Calculated properties

vdW-DF3-opt1 run on Ta3B4 (space group Immm), Bi substituting for Ta (7-fold site), 1 in 15 finished: density of states within about 0.4 eV of the Fermi level = 0.286 states/eV per atom
optPBE-vdW run on La-Ga-Al compound LaGa6Al (space group P4/mmm) finished: density of states within about 0.4 eV of the Fermi level = 0.353 states/eV per atom
DFT (PBEsol) run on CaPdRuGe2 (space group I-4m2) finished: density of states within about 0.4 eV of the Fermi level = 0.409 states/eV per atom
HSE06 hybrid DFT run on Sr-Cu-Ga-Sn compound Sr2Cu4GaSn3 (space group P-4m2), neutral Sn vacancy defect (Vac_{Sn}) (5-fold site), 30-atom cell finished: density of states within about 0.4 eV of the Fermi level = 0.378 states/eV per atom
HSE06 hybrid DFT run on Mg3Au4Sn (space group Im-3m), Ga substituting for Sn, 1 in 4 finished: density of states within about 0.4 eV of the Fermi level = 0.245 states/eV per atom
SG4 run on Sr-Mg-Sn compound SrMg2Sn2 (space group P4/nmm), neutral Mg vacancy defect (Vac_{Mg}) (4-fold site), 30-atom cell finished: density of states within about 0.4 eV of the Fermi level = 0.329 states/eV per atom
r2SCAN+rVV10+SOC run on C1 N1 Ta2 (space group P-6m2), substitutional O impurity at the N site (O_{N}) (site 2 of 2), 8.33% O finished: density of states within about 0.4 eV of the Fermi level = 0.441 states/eV per atom
optPBE-vdW run on Mg-La-Ga compound Mg2La3Ga9 (space group C2/m), neutral La vacancy defect (Vac_{La}) (next to 14 Ga and 2 Mg), 28-atom cell finished: density of states within about 0.4 eV of the Fermi level = 0.404 states/eV per atom
MS-B86bl run on famatinite-type Cu3SbSe4, substitutional Hg impurity at the Cu site (Hg_{Cu}) (site 2 of 2), 1 in 12 finished: density of states within about 0.4 eV of the Fermi level = 0.345 states/eV per atom
r2SCAN meta-GGA run on TaAg3Pt (space group Cm) finished: density of states within about 0.4 eV of the Fermi level = 0.384 states/eV per atom, shear modulus (Hill average) = 55.12 GPa, Young's modulus (Hill average) = 147.7 GPa, Poisson's ratio (Hill average) = 0.340, longitudinal speed of sound in a polycrystal = 4.046 km/s, transverse speed of sound in a polycrystal = 1.992 km/s
DFT (PBEsol) run on lanthanum rhodium cobalt arsenide (La2RhCo3As4) (space group C222), substitutional Mn impurity at the Co site (Mn_{Co}) (5-fold site), 1 in 9 finished: density of states within about 0.4 eV of the Fermi level = 0.684 states/eV per atom, spin polarisation near the Fermi level = -4.81 %, net spin moment of the cell = 4.297 μB, largest spin moment on one atom = 1.790 μB
DFT (PBEsol) run on Hf6 N1 S1 (space group P-31c), neutral Kr interstitial (Kr_{i}), 32-atom cell finished: density of states within about 0.4 eV of the Fermi level = 0.508 states/eV per atom
HSE06 hybrid DFT run on Ru-Co compound RuCo5 (space group P-3m1), substitutional Ir impurity at the Co site (Ir_{Co}) (site 4 of 5), 10% Ir finished: density of states within about 0.4 eV of the Fermi level = 0.387 states/eV per atom, spin polarisation near the Fermi level = 0.91 %, net spin moment of the cell = 19.2 μB, largest spin moment on one atom = 2.276 μB
HSE06 hybrid DFT run on Hf-Ag-Zn compound Hf2AgZn2 (space group P4/mbm), neutral N interstitial (N_{i}), 30-atom cell finished: density of states within about 0.4 eV of the Fermi level = 0.403 states/eV per atom
HSE06 hybrid DFT run on FeSi-type PtAl, substitutional Ir impurity at the Pt site (Ir_{Pt}), 1 in 16 finished: density of states within about 0.4 eV of the Fermi level = 0.241 states/eV per atom
DFT (PBEsol) run on magnesium vanadium fluoride (MgVF6) (space group R-3), substitutional S impurity at the F site (S_{F}), 1 in 24 (remark: doubtful: the cells may differ in a second way, such as a distortion that only some of them made, so their differences needn't come from the stated change) finished: density of states within about 0.4 eV of the Fermi level = 0.422 states/eV per atom
rVV10 run on Li5Tl2 (space group R-3m), neutral Li vacancy (site 2 of 3), 28-atom cell finished: density of states within about 0.4 eV of the Fermi level = 0.374 states/eV per atom
HSE06 hybrid DFT run on La-Au-Zn-Ga compound La2Au4ZnGa3 (space group C222), substitutional Zr impurity at the La site (Zr_{La}), 1 in 6 finished: density of states within about 0.4 eV of the Fermi level = 0.442 states/eV per atom
vdW-DF2 run on fcc Pt finished: density of states within about 0.4 eV of the Fermi level = 1.764 states/eV per atom
BEEF-vdW run on Sr4MoAlO8 (space group Cmmm) finished: density of states within about 0.4 eV of the Fermi level = 0.274 states/eV per atom, spin polarisation near the Fermi level = 76.49 %
r2SCAN meta-GGA run on Fe-Zn compound FeZn3 (space group I4/mmm) finished: density of states within about 0.4 eV of the Fermi level = 0.490 states/eV per atom, spin polarisation near the Fermi level = -46.30 %, largest spin moment on one atom = 2.516 μB
WC run on Co-Ga-Sn compound CoGaSn (space group F-43m) finished: density of states within about 0.4 eV of the Fermi level = 0.707 states/eV per atom
r2SCAN meta-GGA run on Rh-Cu compound Rh2Cu (space group P-3m1) finished: density of states within about 0.4 eV of the Fermi level = 1.157 states/eV per atom
DFT (PBEsol) run on Zr-Mn-Rh compound ZrMnRh2 (space group Fm-3m), neutral Zr vacancy defect (Vac_{Zr}), 32-atom cell finished: density of states within about 0.4 eV of the Fermi level = 0.477 states/eV per atom, spin polarisation near the Fermi level = 20.65 %, net spin moment of the cell = 37.59 μB, largest spin moment on one atom = 3.903 μB
DFT (PBEsol) run on Zr-Pd-In compound ZrPdIn2 (space group P4/mmm), neutral In antisite on the Pd site (In_{Pd}), 32-atom cell finished: density of states within about 0.4 eV of the Fermi level = 0.410 states/eV per atom
DFT (PBEsol) run on As2 Mg4 P2 Pb1 (space group P4/mmm), neutral native Pb interstitial (Pb_{i}), 36-atom cell finished: density of states within about 0.4 eV of the Fermi level = 0.409 states/eV per atom
rev-vdW-DF2 run on lanthanum bismuth oxide (La2BiO2) (space group I4/mmm) finished: density of states within about 0.4 eV of the Fermi level = 0.161 states/eV per atom
r2SCAN+D3(BJ) run on tungsten titanium molybdenum sulfide (W2TiMoS8) (space group P3m1), substitutional Sb impurity at the Mo site (Sb_{Mo}), 1 in 4 finished: density of states within about 0.4 eV of the Fermi level = 0.205 states/eV per atom
HSE06 hybrid DFT run on La2Sc2BiSb (space group I4mm) finished: density of states within about 0.4 eV of the Fermi level = 0.954 states/eV per atom
v2-sregTM run on Ca-Au-Al compound CaAu8Al4 (space group C2/m), neutral Al vacancy defect (Vac_{Al}), 26-atom cell finished: density of states within about 0.4 eV of the Fermi level = 0.347 states/eV per atom
r2SCAN+SOC run on Y-Au-Ga compound Y3Au2Ga (space group P4/mmm) finished: density of states within about 0.4 eV of the Fermi level = 0.542 states/eV per atom
DFT (PBEsol) run on Ni-Pd-Au-Zn compound NiPdAuZn (space group Pmmm) finished: density of states within about 0.4 eV of the Fermi level = 0.925 states/eV per atom, spin polarisation near the Fermi level = -18.07 %, shear modulus (Hill average) = 56.26 GPa, Young's modulus (Hill average) = 152.7 GPa, largest spin moment on one atom = 0.220 μB, Poisson's ratio (Hill average) = 0.357